Calculated properties

Formula	Space group	System	Theory	Result	measured
monoclinic FeRh6B3	Cm, #8	-	DFT (r2SCAN)	TDDFT absorption depth at 30.4 nm 12.9 nm; TDDFT absorption depth at 58.4 nm 5.2 nm; TDDFT reflectance at 30.4 nm 1.67 %; TDDFT reflectance at 58.4 nm 22.08 %	-
orthorhombic Cu2GeS3	Cmc21, #36	temperature: 300	DFT (r2SCAN)	κL,c(300 K) from DFT (r2SCAN) + phonon BTE 6.74 W m⁻¹ K⁻¹	Cu2GeS3 (high-temperature, F-43m): thermal conductivity = 1.2 W/(m K) (300 K)
trigonal CaZrTeO6	P312, #149	-	DFT (r2SCAN)	κph,a (300 K, r2SCAN BTE) 7.07 W m⁻¹ K⁻¹; component of the lattice thermal conductivity tensor along b at 300 K (DFT-r2SCAN, BTE) 7.07 W m⁻¹ K⁻¹; κL,c(300 K) from DFT (r2SCAN) + phonon BTE 3.85 W m⁻¹ K⁻¹; thermal-conductivity-weighted median phonon mean free path at 300 K from r2SCAN BTE calculations 30.7 nm; direction-averaged phonon thermal conductivity of the isotopically pure crystal at 300 K from the Boltzmann transport equation with r2SCAN 6.07 W m⁻¹ K⁻¹; four-phonon (4ph) share of scattering among the phonons responsible for heat transport at 300 K from the Peierls–Boltzmann equation in r2SCAN 5.1 %	-
trigonal CaTiTeO6	P312, #149	-	hybrid DFT (HSE06)	calculated minimum vertical gap between the valence and conduction bands 4.59 eV	-
trigonal ZnRe2O8	P-3m1, #164	-	hybrid DFT (HSE06)	calculated bandgap 5.5 eV	-
trigonal K2PtC2	P-3m1, #164	-	DFT (r2SCAN)	modulus of rigidity 20 GPa; elastic modulus (E) 51 GPa	-
triclinic Ta2Se9	P-1, #2	-	r2SCAN+rVV10	κph,a (300 K, r2SCAN BTE) 1.63 W m⁻¹ K⁻¹; component of the lattice thermal conductivity tensor along b at 300 K (DFT-r2SCAN, BTE) 1.36 W m⁻¹ K⁻¹; κL,c(300 K) from DFT (r2SCAN) + phonon BTE 1.33 W m⁻¹ K⁻¹; thermal-conductivity-weighted median phonon mean free path at 300 K from r2SCAN BTE calculations 28.4 nm; direction-averaged phonon thermal conductivity of the isotopically pure crystal at 300 K from the Boltzmann transport equation with r2SCAN 1.64 W m⁻¹ K⁻¹; four-phonon (4ph) share of scattering among the phonons responsible for heat transport at 300 K from the Peierls–Boltzmann equation in r2SCAN 13.0 %	-
AlF3	Cmcm	-	hybrid DFT (HSE06)	calculated minimum vertical gap between the valence and conduction bands 10.26 eV	AlF3 (R-3c): band gap = 11.0 eV (approximate value)